Computed values

Task: estimate the HISS result for a regular As-As bond with added 2 H near the interface of Al2O3 on As-terminated GaAs(001) (1.0 Å into the GaAs from interface 1, the upper As-terminated (001) face of GaAs against Al2O3) (remark: one site in one model; one charge is only metastable; the passivant doesn't stay bonded at the defect; the defect moves or rebonds away from this site; its depth differs with its charge; the same calculation in HSE06 missed its lab check).
Answer: (+2/+1) charge transition level above the VBM of GaAs -1.80 eV

Q: What does HSE06 give for interstitial H near the interface of HfO2 on Ga-terminated GaAs(001) (0.1 Å into the amorphous HfO2 from interface 2, the lower cation-terminated (001) face of GaAs against HfO2, bonded to 1 O at charge +1, bonded to 1 Ga + 1 Hf at charge -1) (remark: one site in one model; this method missed its lab check)?
A: The (+1/-1) charge transition level above the VBM of GaAs is 1.04 eV, the distance below the GaAs CBM of the Fermi level at which charge states +1 and -1 have equal formation energy is 0.20 eV, the (+1/-1) charge transition level above the VBM of amorphous HfO2 is 3.24 eV and the (+1/-1) charge transition level below the CBM of amorphous HfO2 is 2.31 eV.